Simulation summary

crystal  symmetry  system  theory  remark  result
LiVO₂  I4₁/amd, No. 141  -  DFT-HSE06  -  density of states N(E) averaged over approximately EF ± 0.4 eV 0.006 states/eV per atom; maximum site-projected spin moment 1.607 μB
Sr₄CaAl₉  R-3m, No. 166  -  optB88-vdW  -  density of states N(E) averaged over approximately EF ± 0.4 eV 0.447 states/eV per atom
Cu₂Cr₃SbS₈  R-3m, No. 166  neutral native S interstitial, 28-site supercell  DFT-HSE06  -  density of states N(E) averaged over approximately EF ± 0.4 eV 0.042 states/eV per atom; degree of spin polarisation around EF -31.68 %; net spin magnetic moment per cell 16 μB; maximum site-projected spin moment 2.921 μB
CrPd₅Te  P4/mmm, No. 123  I on the Te site, 1/4 substitution  DFT-PBEsol  not the ground state  density of states N(E) averaged over approximately EF ± 0.4 eV 0.893 states/eV per atom; degree of spin polarisation around EF 55.61 %; net spin magnetic moment per cell 14.56 μB; maximum site-projected spin moment 3.187 μB
Zr₆CoSe₂  P31m, No. 157  neutral Co-on-Zr antisite defect (14-fold site), 27-site supercell  DFT (LDA)  -  density of states N(E) averaged over approximately EF ± 0.4 eV 0.801 states/eV per atom; degree of spin polarisation around EF -6.97 %; net spin magnetic moment per cell 1.212 μB; maximum site-projected spin moment 1.252 μB
CaF2-type platinum dialuminide  -  Fe on the Pt site, 1/16 substitution  GAM  -  density of states N(E) averaged over approximately EF ± 0.4 eV 0.407 states/eV per atom; degree of spin polarisation around EF -7.52 %; maximum site-projected spin moment 2.002 μB
WMo₅N₆  R32, No. 155  neutral Mo vacancy (site 3 of 3), 48-site supercell  TASK  -  density of states N(E) averaged over approximately EF ± 0.4 eV 0.465 states/eV per atom
Pt₄NiPd₃Ge₄  I-42m, No. 121  -  DFT-r2SCAN  -  density of states N(E) averaged over approximately EF ± 0.4 eV 0.220 states/eV per atom